K2InGaS4 (I-4) by PBEsol → electron effective mass 0.33 mₑ
Mg<sub>2</sub>Zn<sub>3</sub>STe<sub>4</sub> (R3m, No. 160) by r2SCAN+rVV10 → electron effective mass 0.22 mₑ
8H-SiC, -3% uniaxial strain along [1-100] by HSE06 → calculated E<sub>gap</sub> 2.3 eV [expt.: unstrained SiC (8H, P63mc): band gap 2.86 eV (indirect, exciton gap)]
In2Ga2NP2As (Pmm2) by HSE03 → density of states N(E) averaged over approximately E<sub>F</sub> ± 0.4 eV 0.021 states/eV per atom, ΔE<sub>mix</sub> vs. Pmm2 In<sub>4</sub>NP<sub>2</sub>As and Pmm2 Ga<sub>4</sub>NP<sub>2</sub>As 47.39 meV per atom
CaO<sub>2</sub> (C2/c, No. 15) by r2SCAN → max. Γ phonon freq. (computed cell) 892.3 cm^-1
BiCuSeO (P4/nmm, No. 129), at 12 GPa by r2SCAN → volume 16 Å3/atom
MgSc<sub>3</sub>Ru<sub>2</sub> (P4/mmm, No. 123) by PBEsol → volume 18 Å3/atom
MgWRh<sub>2</sub> (P4/mmm, No. 123) by PBEsol+DMFT → long-time d-shell moment in the paramagnet (maximum over sites) 0.063 μ_B, maximum equal-time d-shell moment 1.175 μ_B, m*/m<sub>band</sub> 1.059